Compound	Symmetry	Method	Result
La3Pt4Sn4	Immm	r²SCAN	average QTAIM charge of La 1.64 e; average QTAIM charge of Pt -1.27 e; average QTAIM charge of Sn 0.04 e
In3Se2S2	C2/m, No. 12	r²SCAN	computed energy gap 0.0 eV
MnGa2Se3S	P1	r²SCAN	magnetization M 0.0 μB/atom
La2ScAl2	P4/mbm, No. 127	r²SCAN	bare intraband plasma frequency ħω_p 2.54 eV; smallest eigenvalue of the unscreened plasma frequency tensor 2.46 eV; position of the lowest plasmon resonance 12.03 eV; plasmonic figure of merit −ε′/ε″ at 633 nm 0.04; solar-weighted absorptance of an optically thick sample 41 %; visible light transmittance of a 10 nm film 29 %